First-principles data

compound & space group & case & method & result \\
\hline
ZnMoO$_{4}$ (zinc molybdenum oxide) & No. 13 & (110) facet, 10.8 Å thick & HSE06 hybrid DFT & mean distance to the nearest neighbour 1.809 Å; distance between the film's outermost nuclei 11.51 Å; shortest distance between two atoms 1.683 Å \\
CaMnCl4 & P2/m & sheet, 2 layers & r²SCAN+rVV10 & largest spin moment on one atom 4.579 μB \\